Ta₃SiN₄ in Pm3̄m, #221; r²SCAN; C_abs/V of a small sphere in water (400–700 nm) 15 μm²/μm³; C_abs/V of a small sphere in water (700–1350 nm) 2.3 μm²/μm³
Y₂Ag₃ScTe₆ in C2/m, #12; r2SCAN+SOC; spin splitting ΔE_VB 0.00 meV; VB spin-splitting coefficient α 0.00 eV Å; conduction-band spin splitting Δ_c 0.00 meV; linear spin-splitting coefficient of the conduction band 0.00 eV Å